Simulation summary

According to rev-vdW-DF2, the (101) surface of Al$_4$CuRu in P4/nbm, tetragonal (11.7 Å thick layer) has a N(E) within ~0.2 eV of E$_F$ of 0.444 states/eV per atom.
According to WC, the (11-20) surface of MgScS2 in R-3m (5.4 Å film) has a N(E) within ~0.2 eV of E$_F$ of 0.629 states/eV per atom.